MoSBr in F4̄3m by r2SCAN => compression modulus 58 GPa
Ca₃Ta₄O₁₂F₂ in R3̄m by r2SCAN => compression modulus 144 GPa
ordered Pd₃In₀.₇₅Al₀.₂₅ in P4/mmm by r2SCAN => compression modulus 165 GPa
Pd₅SbSe in P4/mmm by r2SCAN => compression modulus 138 GPa
ErV₆Sn₆ in P6/mmm by r2SCAN => compression modulus 130 GPa
BOS in Pm by r²SCAN+rVV10 => compression modulus 46 GPa
potassium aluminum tetrafluoride (KAlF₄) in P2₁/m by r2SCAN => compression modulus 46 GPa
CsCd₄As₃ in P4/mmm by r²SCAN+rVV10 => compression modulus 33 GPa
Nb₄BBi₂ in I4/m by r2SCAN => compression modulus 111 GPa
Mo₂Ru₃Ga in P4/mmm by r2SCAN => compression modulus 272 GPa
AgGaTeSe in I2₁2₁2₁ by r²SCAN+rVV10 => compression modulus 52 GPa
La₃Fe₂ in C2/m by r2SCAN => compression modulus 30 GPa
Ti₃Mn₃Ge₂Si in P6̄2m by r2SCAN => compression modulus 120 GPa
Sc₂Zn₃Ga in Pmm2 by r2SCAN => compression modulus 89 GPa
ScGa₂Ge in P4/mmm by r2SCAN => compression modulus 84 GPa
ordered Ta₂.₅Nb₀.₅Sn in P4̄m2 by r2SCAN => compression modulus 188 GPa
Mn₂TeS₆ in C2/m by r²SCAN+rVV10 => compression modulus 35 GPa
Hf₂Rh₆B in Fm3̄m by r2SCAN => compression modulus 246 GPa
WFeIr₆ in P4/mmm by r2SCAN => compression modulus 342 GPa
Sc₄IrAl₃ in Pmmm by r2SCAN => compression modulus 98 GPa
Zn₄In₂O₇ in P6₃/mmc by r2SCAN => compression modulus 151 GPa
ordered LaAu₂Ge₀.₅Si₁.₅ in P4̄m2 by r2SCAN => compression modulus 113 GPa
Sc₄IrZn₃ in P4/mmm by r2SCAN => compression modulus 100 GPa
Ti4VGa5 in P4/mmm by r2SCAN => compression modulus 121 GPa
Y₄PTeSe₂ in P2/m by r²SCAN+rVV10 => compression modulus 80 GPa
ordered Rb₂AuSb₀.₅P₀.₅ in Amm2 by r²SCAN+rVV10 => compression modulus 21 GPa
Y₂CoNiB₂N₂ in P4̄m2 by r2SCAN => compression modulus 201 GPa
SrPd₄Pt in Cmmm by r2SCAN => compression modulus 131 GPa
ZrFeIrAl in F4̄3m by r2SCAN => compression modulus 206 GPa
arsenic mononitride (AsN) in C2/m by r²SCAN+rVV10 => compression modulus 16 GPa
Sr₃GaAlSi₂ in Imm2 by r2SCAN => compression modulus 47 GPa
Ba₂Ta₂O₇ in Imma by r2SCAN => compression modulus 156 GPa